Compound & Space group & System & Method & Remark & Result \\
\hline
diamond cubic Si & Fd-3m & Bi on Si's site next to interstitial Si, charge +1, Cs symmetry, atom: the defect's Si, with 6 Si and 1 Bi as neighbours & HSE06 at r2SCAN's lattice & - & single-atom (Einstein) wavenumber (stiffest axis, with all other atoms held, 64-site cell, one k-point) 339 cm-1 \\
reaction Ru(CH3NC(CH3)NCH2)(Me-amd)(CO)2* → Ru(Me-amd)(CO)2* + CH3NC(CH3)NCH2* on Al-terminated RuAl(100) & - & Me-amd: N,N'-dimethylacetamidinate & harmonic transition-state theory on rev-vdW-DF2 & this method missed its lab check on barriers & log10 of the forward rate constant in s⁻¹ (200 °C) 11.9; log10 of the forward rate constant in s⁻¹ (300 °C) 12.1; log10 of the forward rate constant in s⁻¹ (400 °C) 12.3; log10 of the backward rate constant in s⁻¹ (300 °C, per site at unit coverages) 0.6 \\
formation of the [NbOF(OH)3(H2O)]⁻ anion by H⁺ release from aqueous [NbOF(OH)2(H2O)2] & - & - & ωB97M-V/C-PCM//B3LYP-D4 with no outer waters and a literature proton hydration energy & the same calculation in ωB97M-V/SMD missed its lab check & pKa at 25 °C 4.8 \\
the aqueous cleavage of the Ge-O bond of GeH2(GeH3)-OH (a cluster model of germanium) by HCl & - & 3 further explicit waters, etchant at 1 mol/L, its parts already together, associative path & LC-ωPBE-D3(BJ)/SMD//B3LYP-D4 & this method missed its lab check; the change with temperature is unreliable & log10 of the Eyring rate per bond in s⁻¹ (80 °C, 1 mol/L of preassociated etchant) 8.0 \\
a parallel bilayer of WS2 in AbA BcB stacking & - & under a vertical pressure of 2 GPa, sites lettered from the bottom, anions in capitals & rev-vdW-DF2 & not checked against measurements & electrostatic potential step (vacuum above minus below) -90.2 mV; interlayer shear mode of rigid layers 23.1 cm-1; interlayer breathing mode of rigid layers 39.7 cm-1; splitting of the top two valence bands at K 104 meV; mean electrostatic potential at the upper layer's atoms minus the lower's -88.8 mV \\
clean Ru(0001) surface & - & C atom (in C14H17Ru; bonded to 2 H and C, and to 2 Ru of the surface) of the adsorbed product of the step Ru(EtCp)2 → C14H17Ru* + H* (Ru(EtCp)2 dissociates at a C-H bond of an ethyl's CH3), 0.99 nm⁻² coverage & r2SCAN on r2SCAN+rVV10 geometries & the product may have lower forms & Bader charge of C (ground state) -0.25 e; Bader charge of C (with the core hole, counting its charge) -1.04 e; adsorbate's gain of Bader electrons with the core hole (which overstates the charge transfer) 0.75 \\
gaseous PbBr3 & - & name: lead tribromide & binary-encounter-Bethe (BEB) theory on Hartree-Fock orbitals with an ωB97M-V threshold & not checked against measurements; too low, as an outer core shell is left out & total electron-impact ionization cross section at 70 eV 15.2 Å²; total electron-impact ionization cross section at 100 eV 14.1 Å²; total electron-impact ionization cross section at 200 eV 10.4 Å²; total electron-impact ionization cross section at 500 eV 5.78 Å²; total electron-impact ionization cross section at 1000 eV 3.42 Å² \\
reaction Mo(CH2CHCH2)Cp(CO)2* + O* → Mo(CH2CHCH)Cp(CO)2* + OH* on Mo(110) & - & - & RPBE//rev-vdW-DF2 & this method puts whole depositions too far uphill & reaction energy (each species adsorbed separately) -0.07 eV \\